First-principles data

Within SevenNet-0 (machine-learned potential), VW3Si8 (Immm) (remark: without LO-TO splitting) is found to have a highest zone-center phonon of 367 cm⁻¹.

In₃GaAs₂Sb₂ (Cm, no. 8) was studied in PBEsol (remark: without LO-TO splitting), where its highest zone-center phonon equals 243 cm⁻¹.

PtPd3Ni2Si3 (Amm2) was studied in PBEsol (remark: without LO-TO splitting), where its highest zone-center phonon equals 404 cm⁻¹.

Within MACE-MPA-0 (machine-learned potential), Ti₂NbCN₂ (Imm2, no. 44) (remark: without LO-TO splitting) is found to have a highest zone-center phonon of 626 cm⁻¹.

Within EAM (force field), CoPtNi (P3m1) (remark: without LO-TO splitting) is found to have a highest zone-center phonon of 278 cm⁻¹.

Within MACE-MPA-0 (machine-learned potential), MoP2 (C2/m) (remark: without LO-TO splitting) is found to have a highest zone-center phonon of 333 cm⁻¹.

Within MACE-MPA-0 (machine-learned potential), TiNb₂CN₂ (I4mm, no. 107) (remark: without LO-TO splitting) is found to have a highest zone-center phonon of 615 cm⁻¹.

Ti2PtNiSi2 (Pmc21) was studied in PBE (remark: without LO-TO splitting), where its highest zone-center phonon equals 412 cm⁻¹.